First-principles data

Q: What does r²SCAN give for Pt₂Sc₆S in P2₁/c, #14?
A: The mean Bader basin volume V_Bader of Sc is 14.7 Å3, the mean Bader basin volume V_Bader of Pt is 39.1 Å3 and the mean Bader basin volume V_Bader of S is 23.9 Å3.

Q: What does r²SCAN give for IrTa in Pmma, #51?
A: The mean Bader basin volume V_Bader of Ta is 12.8 Å3 and the mean Bader basin volume V_Bader of Ir is 18.9 Å3.

Q: What does r²SCAN give for Zn₂MgSc₂ in P4/mbm, #127?
A: The mean Bader basin volume V_Bader of Sc is 13.2 Å3, the mean Bader basin volume V_Bader of Mg is 10.4 Å3 and the mean Bader basin volume V_Bader of Zn is 30.6 Å3.

Task: estimate the r²SCAN result for Ga₂Fe₇La₃ in R3̄m, #166.
Answer: mean Bader basin volume V_Bader of La 21.3 Å3, mean Bader basin volume V_Bader of Fe 16.1 Å3 and mean Bader basin volume V_Bader of Ga 16.6 Å3

Task: estimate the r²SCAN result for AlZnPtRh in P4mm, #99.
Answer: mean Bader basin volume V_Bader of Rh 18.8 Å3, mean Bader basin volume V_Bader of Pt 20.8 Å3, mean Bader basin volume V_Bader of Zn 10.3 Å3 and mean Bader basin volume V_Bader of Al 4.8 Å3

Task: estimate the r²SCAN result for AlCo₃Fe₅Nb₃ in P3m1, #156.
Answer: mean Bader basin volume V_Bader of Nb 14.6 Å3, mean Bader basin volume V_Bader of Fe 12.9 Å3, mean Bader basin volume V_Bader of Co 12.9 Å3 and mean Bader basin volume V_Bader of Al 10.2 Å3

Q: What does r2SCAN+rVV10 give for Sc₄SbTe₄ in C2/m, #12?
A: The mean Bader basin volume V_Bader of Sc is 12.0 Å3, the mean Bader basin volume V_Bader of Sb is 38.0 Å3 and the mean Bader basin volume V_Bader of Te is 40.4 Å3.

Q: What does r2SCAN+rVV10 give for Li₂NaAsSe₄ in I4̄2m, #121?
A: The mean Bader basin volume V_Bader of Na is 10.7 Å3, the mean Bader basin volume V_Bader of Li is 3.9 Å3, the mean Bader basin volume V_Bader of As is 17.1 Å3 and the mean Bader basin volume V_Bader of Se is 38.6 Å3.

Q: What does r2SCAN+U give for Ni₅O₆ in C2/m, #12?
A: The mean Bader basin volume V_Bader of Ni is 8.1 Å3 and the mean Bader basin volume V_Bader of O is 10.9 Å3.

Task: estimate the r²SCAN result for Pt5Ag2ZnB2 in P4/mbm.
Answer: mean Bader basin volume V_Bader of Pt 17.2 Å3, mean Bader basin volume V_Bader of Ag 14.6 Å3, mean Bader basin volume V_Bader of Zn 10.7 Å3 and mean Bader basin volume V_Bader of B 6.1 Å3

Task: estimate the r2SCAN+rVV10 result for InLaSr₂Se₄ in P2/m, #10.
Answer: mean Bader basin volume V_Bader of Sr 19.8 Å3, mean Bader basin volume V_Bader of La 22.9 Å3, mean Bader basin volume V_Bader of In 27.7 Å3 and mean Bader basin volume V_Bader of Se 38.4 Å3

Task: estimate the r²SCAN result for RhTa₈ in I4/mmm, #139.
Answer: mean Bader basin volume V_Bader of Ta 17.1 Å3 and mean Bader basin volume V_Bader of Rh 19.9 Å3